Co5Ni (space group Cmmm), +1.6% uniaxial strain along [100] by r²SCAN -> distance from Co to its farthest first-shell neighbor 2.505 angstrom, average lateral strain -0.710 %
orthorhombic CoNiSi (space group Pnma, no. 62), under 5 GPa pressure by r²SCAN -> distance from Co to its farthest first-shell neighbor 2.627 angstrom, relative volume change -2.045 %
orthorhombic Hf4Ru3Co (space group Pmmm, no. 47), under biaxial strain of -0.5% in the (001) plane by PBEsol -> distance from Co to its farthest first-shell neighbor 2.744 angstrom, strain perpendicular to the (001) plane 0.469 %
orthorhombic CoNiSi4 (space group Pmmn, no. 59), under biaxial strain of +3% in the (100) plane by r²SCAN -> distance from Co to its farthest first-shell neighbor 2.351 angstrom, strain perpendicular to the (100) plane -2.264 %
monoclinic Co2Cu3NiAl6 (space group Pm, no. 6), +1.5% uniaxial strain parallel to [001] by r²SCAN -> distance from Co to its farthest first-shell neighbor 2.509 angstrom, average lateral strain -0.353 %
monoclinic FeCo3Si2 (space group C2/m, no. 12), under 7.5 GPa pressure by PBEsol -> distance from Co to its farthest first-shell neighbor 2.815 angstrom, relative volume change -2.977 %
orthorhombic CoFeBi2O8 (space group Cmmm, no. 65), under 1.5 GPa pressure by r²SCAN -> distance from Co to its farthest first-shell neighbor 2.075 angstrom, relative volume change -0.803 %
Ta4CoCu3Al4 (space group Amm2), at 20 GPa by r²SCAN -> distance from Co to its farthest first-shell neighbor 2.816 angstrom, relative volume change -8.432 %
orthorhombic MnCoNi6 (space group Pmm2, no. 25), +1.5% uniaxial strain parallel to [001] by PBEsol -> distance from Co to its farthest first-shell neighbor 2.490 angstrom, average lateral strain -0.423 %
IrCo4 (space group C2/m), -2.4% uniaxial strain along [100] by PBEsol -> distance from Co to its farthest first-shell neighbor 2.611 angstrom, average lateral strain 0.532 %
orthorhombic TiCoSi (space group Pnma, no. 62), under biaxial strain of -0.8% in the (001) plane by r²SCAN -> distance from Co to its farthest first-shell neighbor 2.334 angstrom, strain perpendicular to the (001) plane 0.661 %
Cr4CoNiB4 (space group Pmmm) by r²SCAN -> distance from Co to its farthest first-shell neighbor 1.991 angstrom
Mn3Fe4Co (space group P2/m), at 10 GPa by PBEsol -> distance from Co to its farthest first-shell neighbor 2.398 angstrom, relative volume change -3.928 %
orthorhombic FeCo3Ni4 (space group Immm, no. 71), under biaxial strain of -0.8% in the (100) plane by r²SCAN -> distance from Co to its farthest first-shell neighbor 2.498 angstrom, strain perpendicular to the (100) plane 0.995 %
orthorhombic Ti2Ta2CoAl7 (space group Imm2, no. 44) by PBEsol -> distance from Co to its farthest first-shell neighbor 2.768 angstrom
orthorhombic CsCoS2 (space group Immm, no. 71), under biaxial strain of -1.5% in the (100) plane by r²SCAN -> distance from Co to its farthest first-shell neighbor 2.219 angstrom, strain perpendicular to the (100) plane 0.777 %